Calculated properties

formula	symmetry	case	theory	remark	result
Ca6Pt5Au	Immm	(001) surface, 14.7 Å film	DFT-HSE06	-	work function φ 2.94 eV
β-Co₂P₂O₇	-	-	HSE12s	-	net spin moment 0.55 Bohr magnetons per atom
Bi₂Ge₃O₉	P6₃/m	Ti dopant on a Ge site, 1 in every 6 substituted	DFT-HSE06	-	calculated width of the largest electronic gap close to EF 4.509 eV; calculated gap between the highest occupied and lowest unoccupied levels 4.509 eV
Mn	Cmcm	neutral B interstitial, supercell size: 24 atoms, reference: pure elements	DFT-HSE06	doubtful: it includes the strain energy of another functional's geometry	formation enthalpy -0.14 eV
Hf2ZrTiSe8	C2/m	In substituting for Hf, 1 in 8	MACE-MPA-0+D3(BJ) (machine-learned potential)	-	substitution energy 3.55 eV
Ca4Ag2ZnGa	R-3m	(11-20) surface, 10.3 Å film	DFT-r2SCAN	-	DOS within ~0.2 eV of EF 0.672 states/eV per atom
Te	Pm3̄m	substitutional Sb, 1 in every 64 substituted	PET-OMAD-S (machine-learned potential)	-	substitution energy -0.10 eV
Mg₂GaAl₃O₈	R3m	-	BEEF-vdW	-	median of the optical transition energies 12.08 eV
ScZrRuAg	P4mm	-	DFT-HSE06	-	DOS within ~0.2 eV of EF 0.627 states/eV per atom; Fermi velocity averaged over the Fermi surface 4.036 10⁵ m/s
FeTa₂S₆	C2/m	freestanding sheet, layer count 1	DFT-r2SCAN	doubtful: it includes the strain energy of another functional's geometry	ΔHf -0.94 eV atom⁻¹
Pt₂Ge	P31m	Cd dopant on a Pt site (10-fold site), 1 in every 18 substituted	BEEF-vdW	-	substitution energy 1.16 eV
TiTaAl₄	Cmcm	-	DFT-r2SCAN	-	ΔHf -0.39 eV atom⁻¹
Ti2MoSb	P4/mmm	(110) surface, 12.0 Å film	HISS	-	work function φ 4.36 eV
Ta3Al2C	P4132	Ga substituting for Al, 1 in 8	DFT (LDA)	-	calculated gap between the highest occupied and lowest unoccupied levels 0.000 eV
CuC₂N₃	Cmcm	Co dopant on a Cu site, 1 in every 8 substituted	r2SCAN+rVV10	-	cell spin magnetic moment 2 μ_B; largest atomic spin magnetic moment 1.689 μ_B
La₄Ni₃O₈	Fmmm	Ir dopant on a Ni site (site 1 of 2), 1 in every 6 substituted	DFT-HSE06	doubtful: the cell isn't fully relaxed	substitution energy -1.95 eV